Simulation summary

We ran r²SCAN on Na6AgCl8 [No. 225] and found that its nearest neighbours (Ag–Cl) is 2.63 Å and its nearest neighbours (Na–Cl) is 2.79 Å.
When BiCu3O2(SeO3)2Cl [No. 59] is calculated with r²SCAN+rVV10, the bulk over shear modulus is 2.37, the longitudinal sound speed is 4.32 km/s, the transverse sound speed is 2.25 km/s, the mean sound speed is 2.51 km/s, the Debye temperature is 307 K and the minimum lattice thermal conductivity is 0.82 W/(m K).
We ran r²SCAN on CaCu4Zn8 [No. 139] and found that its mean Bader basin volume (Ca) is 13.0 Å³, its mean Bader basin volume (Cu) is 13.8 Å³ and its mean Bader basin volume (Zn) is 14.8 Å³.
When Au4Br3Cl [Cmm2] is calculated with r²SCAN+rVV10, the hole density of states mass is 1.4 m_e, the effective density of valence states at 300 K is 4e+19 per cm³ and the distance to the next valence band is 0.06 eV.
We ran r²SCAN on AgV2F11 [No. 140] and found that its electron density of states mass is 27 m_e, its effective density of conduction states at 300 K is 3.6e+21 per cm³, its distance to the next conduction band is 0.00 eV, its hole mass is 16 m_e, its hole density of states mass is 13 m_e and its effective density of valence states at 300 K is 1.2e+21 per cm³.
We ran r²SCAN+rVV10 shifted to the HSE06 gap on BaIn2Sb4 [No. 62] and found that its refractive index at 589 nm (along a) is 5.19, its refractive index at 589 nm (along b) is 4.25 and its refractive index at 589 nm (along c) is 4.86.
When NiRh2Pt [I-4m2] is calculated with r²SCAN, the magnetisation is 0.36 T and the spin polarisation at Fermi level is -7 %.
When WPt3 [No. 59] is calculated with r²SCAN, the unscreened plasma energy of free electrons is 3.91 eV, the least unscreened plasma energy over polarisations is 2.10 eV, the sunlight absorbed by an opaque piece is 39 %, the daylight through a 10 nm film is 10 %, the width of hyperbolic range is 0.08 eV and the mean interband ε2 from 800 to 2500 nm is 37.